Computed values

When C9H6FNO3Se (space group P-1) is calculated with rVV10, the volume is 10.8 Å³ per atom. When Mg3HgZn4Se8 (space group P3m1) is calculated with DFT-r2SCAN, the effective mass of electrons is 0.14 m0. When trigonal SrScPt$_2$Ga$_2$ (space group #164) is calculated with HSEsol, the K$_0$ is 89 GPa. When Nb6MoRu (space group I4/mmm) is calculated with DFT-PBEsol, the average DOS within approximately ±0.2 eV of the Fermi level is 0.628 states/eV per atom. When orthorhombic YbCl$_2$ (space group #58) (in the YbBr$_2$ lattice) is calculated with DFT-HSE06 (remark: 4f levels left out), the computed E$_{gap}$ is 6.22 eV. We ran DFT-HSE06 on tetragonal U$_2$CoC$_2$ (space group #139) and found that its computed E$_{gap}$ is 0.00 eV. When rhombohedral COS (space group #160) (under 4.5 GPa pressure) is calculated with HSE06+D3, the effective mass of electrons is 1.21 m0. We ran vdW-DF3-opt1 on monoclinic Zn$_2$HgN$_6$F$_6$ (space group #12) (remark: doubtful: the cell isn't fully relaxed) and found that its formation energy per atom is -1.20 eV/atom. We ran DFT-r2SCAN on trigonal RaSr$_2$Pb$_6$As$_6$ (space group #162) and found that its directionally averaged hole effective mass (harmonic mean) is 0.852 m0. When tetragonal FeRhNi$_2$ (space group #123) is calculated with DFT-PBEsol, the min. optical phonon freq. at Γ (imag. as negative) is 171.5 cm-1. We ran PET-OMat-S (machine-learned potential) on orthorhombic Cs$_2$Cu$_2$HfSe$_4$ (space group #21) and found that its volume is 29.4 Å³ per atom. When tetragonal MnPd$_4$CuGa$_2$ (space group #123) (under 3 GPa pressure) is calculated with DFT-PBEsol, the volume is 13.6 Å³ per atom.